* O vacancy with added SH near the a-Al₂O₃/a-InGaZnO₄ interface, in the amorphous Al₂O₃, 0.6 Å away from interface 1: r2SCAN (remark: one site in one model; a lower structure may be missing; the passivant doesn't stay bonded at the defect; includes a wider rearrangement of the stack; its depth differs with its charge; not checked against measurements) binding energy relative to an isolated SH radical (positive if bound) with the Fermi level at midgap of amorphous InGaZnO₄ 0.34 eV
* Ga dangling bond (backed by three N) with added SH near the interface of Al2SiO5 on GaN(0001), Al₂SiO₅/GaN interface 1, gallium-polar (0001) orientation of the GaN, 0.8 Å into the GaN: r2SCAN (remark: one site in one model; the site was built around H, so may be tight; a lower structure may be missing; the passivant also bonds to other atoms; a nearby site is lower; a lower state of another sort isn't counted; its depth differs with its charge; not checked against measurements) E_bind (>0 = bound) relative to free SH•, charge 0 before and after 1.10 eV, energy released on binding a free SH radical, E_F at the CBM of GaN 1.10 eV